Computed values

Calculations on tetragonal AlFeIr₂ in P4/mmm, No. 123 with r2SCAN with spin-orbit coupling in second variation yield an orbital moment of the most magnetic atom in r2SCAN of 0.054 μB.
Calculations on MnPSe3 in R-3 with r2SCAN with spin-orbit coupling in second variation yield an orbital moment of the most magnetic atom in r2SCAN of 0.009 μB.
Calculations on hexagonal Fe₃MnTa₂ in P6₃/mmc, No. 194 with r2SCAN with spin-orbit coupling in second variation yield an orbital moment of the most magnetic atom in r2SCAN of -0.014 μB.
With r2SCAN with spin-orbit coupling in second variation, we obtain for BiMnOsO6 in P312 an orbital moment of the most magnetic atom in r2SCAN of -0.022 μB.
Calculations on tetragonal FeW₂B₂ in P4/mbm, No. 127 with r2SCAN with spin-orbit coupling in second variation yield an orbital moment of the most magnetic atom in r2SCAN of 0.123 μB.
Calculations on rhombohedral IrFeCa₃O₆ in R-3c, No. 167 with r2SCAN with spin-orbit coupling in second variation yield an orbital moment of the most magnetic atom in r2SCAN of 0.009 μB.